Simulation summary

| Crystal | Case | Method | Remark | net Cu GPC at 400 °C [atoms/nm²] |
|---|---|---|---|---|
| Cu growth on Cu(111) by thermal ALD from Cu(cyclopentadienyl)(P(CH₃)₃) and then NH₃ | doses: 10 Pa for 2 s then 100 Pa for 10 s, with 5 s purges | a mean-field microkinetic model on rev-vdW-DF2 (worse than guessing on published processes) | this model missed its lab check; the precursor already loosens a ligand as it lands; the model has no sink for the precursor's carbon, so any that stays limits growth; self-limited growth, with solid C favoured | 0.21 |